| compound | space group | method | result |
|---|---|---|---|
| LaNiAsN | P4/nmm | r²SCAN | mean Bader charge (La) 1.77 e; mean Bader charge (Ni) -0.04 e; mean Bader charge (As) -0.08 e; mean Bader charge (N) -1.65 e |
| ScTi$_{2}$NbN$_{4}$ | P2/m | r²SCAN | states at the Fermi level 0.38 per eV per atom |
| Hf$_{4}$N$_{3}$ | R3m | r²SCAN | net spin moment (with spin-orbit coupling) 0.66 μB per formula unit |
| PbCl$_{6}$F$_{2}$ | P$\bar{1}$ | r2SCAN+rVV10 shifted to the HSE06 gap | theoretical onset above band gap 0.48 eV; onset of direct absorption at 10 per μm 3.11 eV; direct absorption at 589 nm 0.00 per μm; efficiency of an ideal solar cell 0.5 μm thick by direct absorption 11.4 % |